Calculated properties

B1 yttrium monotelluride by r2SCAN+rVV10 -> D_calc 6.20 g/cm³, decomposition energy (negative if stable) 34 meV per atom, cohesive energy of the solid 4.95 eV per atom, density of states at the Fermi level 0.57 per eV per atom
triclinic K2MgMo2O8·2H2O (space group P-1) by r2SCAN+rVV10 -> D_calc 3.13 g/cm³, decomposition energy (negative if stable) -15 meV per atom, cohesive energy of the solid 4.82 eV per atom; vs measured: density = 3.037 g/cm³ (triclinic, X-ray density, X-ray powder diffraction)
tetragonal SrKSF (space group P4/mmm) by optB86b-vdW -> D_calc 2.99 g/cm³, decomposition energy (negative if stable) 151 meV per atom
monoclinic BiCsO2 (space group C2/c) by r2SCAN+rVV10 -> D_calc 6.63 g/cm³, decomposition energy (negative if stable) -28 meV per atom, cohesive energy of the solid 3.76 eV per atom
ReB6 (space group P-6m2) by PBEsol -> D_calc 7.45 g/cm³, density of states at the Fermi level 0.28 per eV per atom
LuH3 (space group Fm-3m) by r2SCAN -> D_calc 9.55 g/cm³, decomposition energy (negative if stable) 117 meV per atom, cohesive energy of the solid 3.40 eV per atom, density of states at the Fermi level 0.07 per eV per atom; vs measured: LuH3 (hexagonal, P-3c1): density = 8.36 g/cm³
orthorhombic W3Nb2C3N2 (space group Amm2) by r2SCAN -> D_calc 12.56 g/cm³, decomposition energy (negative if stable) 33 meV per atom, cohesive energy of the solid 7.53 eV per atom, density of states at the Fermi level 0.13 per eV per atom
monoclinic La6B2N7 (space group C2/m) by r2SCAN+rVV10 -> D_calc 6.76 g/cm³, decomposition energy (negative if stable) 17 meV per atom, cohesive energy of the solid 6.35 eV per atom, density of states at the Fermi level 0.08 per eV per atom
Na4BaTe2 (space group Pm) by r2SCAN+rVV10 -> D_calc 3.09 g/cm³, decomposition energy (negative if stable) 50 meV per atom, cohesive energy of the solid 2.71 eV per atom, density of states at the Fermi level 0.14 per eV per atom
tetragonal AgTa5Hf2 (space group P4/mmm) by r2SCAN -> D_calc 15.04 g/cm³, cohesive energy of the solid 6.92 eV per atom, density of states at the Fermi level 1.102 per eV per atom
monoclinic WS4 (space group Cm) by r2SCAN+D4 -> D_calc 4.96 g/cm³, decomposition energy (negative if stable) 48 meV per atom
cubic Laves phase SrPd2 (space group Fd-3m) by PBEsol -> D_calc 8.48 g/cm³, density of states at the Fermi level 0.50 per eV per atom; vs measured: density = 8.474 g/cm³ (Cu2Mg type (C15))
Sr2RhH2 (space group I4/mmm) by PBEsol -> D_calc 4.68 g/cm³, density of states at the Fermi level 0.42 per eV per atom
tetragonal Al5CoTi (space group P4/mmm) by r2SCAN -> D_calc 3.81 g/cm³, decomposition energy (negative if stable) 14 meV per atom, cohesive energy of the solid 4.34 eV per atom, density of states at the Fermi level 0.34 per eV per atom
rhombohedral Ac2PI (space group R-3m) by LDA -> D_calc 7.86 g/cm³, density of states at the Fermi level 0.36 per eV per atom
orthorhombic WTiO5 (space group Cmcm) by r2SCAN -> D_calc 5.79 g/cm³, decomposition energy (negative if stable) 79 meV per atom, cohesive energy of the solid 6.50 eV per atom
tetragonal KSbBr2F4 (space group P42/m) by r2SCAN -> D_calc 3.13 g/cm³, decomposition energy (negative if stable) 26 meV per atom, cohesive energy of the solid 3.32 eV per atom
orthorhombic GaLi3Rb2O4 (space group Ibam) by r2SCAN -> D_calc 4.00 g/cm³, decomposition energy (negative if stable) -33 meV per atom, cohesive energy of the solid 3.98 eV per atom
antifluorite distrontium silicide by r2SCAN -> D_calc 3.04 g/cm³, decomposition energy (negative if stable) 6 meV per atom, cohesive energy of the solid 3.21 eV per atom
monoclinic CeCl2F6 (space group Cm) by r2SCAN -> D_calc 3.52 g/cm³, decomposition energy (negative if stable) 106 meV per atom, cohesive energy of the solid 3.63 eV per atom
cubic Au3Rb4Cl (space group Im-3m) by r2SCAN+rVV10 -> D_calc 6.26 g/cm³, decomposition energy (negative if stable) 36 meV per atom, cohesive energy of the solid 2.74 eV per atom
LiLuHg2 (space group Fm-3m) by r2SCAN -> D_calc 11.56 g/cm³, decomposition energy (negative if stable) 4 meV per atom, cohesive energy of the solid 2.15 eV per atom, density of states at the Fermi level 0.53 per eV per atom
triclinic Al2Be2Mn (space group P-1) by r2SCAN -> D_calc 3.26 g/cm³, decomposition energy (negative if stable) 286 meV per atom, cohesive energy of the solid 3.51 eV per atom, density of states at the Fermi level 0.34 per eV per atom
CsI2Br (space group R3m) by r2SCAN+rVV10 -> D_calc 4.59 g/cm³, decomposition energy (negative if stable) 36 meV per atom, cohesive energy of the solid 2.32 eV per atom